## Ba5SrO2(CO4)2 (C2)
r2SCAN results
ΔE_f: -2.6 eV per atom

## Cs₂BeMn₂Se₄ (P4₂/nnm, No. 134)
r²SCAN+rVV10 results
ΔE_f: -1.2 eV per atom

## Na₂Si₂O₅ (C2, No. 5)
HSE06 results
ΔE_f: -2.6 eV per atom
lab value: Na2Si2O5 (phase not stated): formation enthalpy = -591.35 kcal/mol (298 K, crystalline, from the elements)

## K₃AuO₂ (Ibam, No. 72)
r2SCAN results
ΔE_f: -1.1 eV per atom

## Na₃Gd₃Se₂S₄ (P3̄m1, No. 164)
PBE results
ΔE_f: -1.8 eV per atom

## Cs₂TlGdTe₄ (I4̄2m, No. 121)
r²SCAN+rVV10 results
ΔE_f: -1.1 eV per atom

## FeHfF₆ (P1̄, No. 2)
r²SCAN+U results
ΔE_f: -3.5 eV per atom

## K₂AgAs (Cmcm, No. 63)
r2SCAN results
ΔE_f: -0.5 eV per atom

## ZrPtZn₂ (Fm3̄m, No. 225)
r2SCAN results
ΔE_f: -0.6 eV per atom

## Pb₂O₃ (Pcca, No. 54)
r2SCAN results
ΔE_f: -1.0 eV per atom
lab value: Pb2O3 (P21/c): formation enthalpy = -491.7 kJ/mol (298 K)

## GdIrP (I4₁md, No. 109)
r2SCAN results
ΔE_f: -1.3 eV per atom

## Cu2ZnSiTe4 (Pmn21)
r2SCAN results
ΔE_f: -0.2 eV per atom

## Li₂SrTiO₄ (I4̄, No. 82)
r²SCANh results
ΔE_f: -2.8 eV per atom

## tetragonal ZrOS (P4/nmm, No. 129)
r²SCAN+D4 results
ΔE_f: -2.8 eV per atom

## KIr2Ga2 (I4/mmm)
r2SCAN results
ΔE_f: -0.2 eV per atom

## ordered Sr₀.₅Ca₀.₅PSe₃ (P1̄, No. 2)
HSEsol results
ΔE_f: -1.1 eV per atom

## W₆Co₇ μ phase
r2SCAN results
ΔE_f: 0.1 eV per atom

## K₂PdO₂ (Immm, No. 71)
r2SCAN results
ΔE_f: -1.2 eV per atom

## BaMnSi₂O₆ (C2/c, No. 15)
r²SCAN+U results
ΔE_f: -3.0 eV per atom

## LiV₂Ru₄As (P4/mmm, No. 123)
r2SCAN results
ΔE_f: -0.3 eV per atom

## LaPdZn₄Si₂ (P4/mmm, No. 123)
r2SCAN results
ΔE_f: -0.5 eV per atom

## Hf₇O₄N₆Cl₂ (P3̄m1, No. 164)
PBE results
ΔE_f: -2.1 eV per atom

## W₂CoB₂ (P4/mbm, No. 127)
r2SCAN results
ΔE_f: -0.3 eV per atom

## TlPbF₃ (P4/nmm, No. 129)
r²SCAN+rVV10 results
ΔE_f: -2.3 eV per atom

## SrMn₄O₅ (C2, No. 5)
r²SCAN+U results
ΔE_f: -2.1 eV per atom

## Gd₆N₃Cl₄F₅ (P4̄m2, No. 115)
r2SCAN results
ΔE_f: -3.0 eV per atom

## Rb₂Ni₂F₉ (Pm3̄m, No. 221)
r²SCAN+U results
ΔE_f: -2.1 eV per atom

## ZrZn2Al (P4/mmm)
r2SCAN results
ΔE_f: -0.4 eV per atom

## SrTi(BO₃)₂ (R3̄c, No. 167)
r2SCAN results
ΔE_f: -3.0 eV per atom

## RbLi₂YF₆ (P4/mmm, No. 123)
r2SCAN results
ΔE_f: -3.6 eV per atom

## Hf₂NS₂ (P3̄m1, No. 164)
r²SCAN+rVV10 results
ΔE_f: -1.8 eV per atom

## TlYI₄ (C2/c, No. 15)
r2SCAN results
ΔE_f: -1.3 eV per atom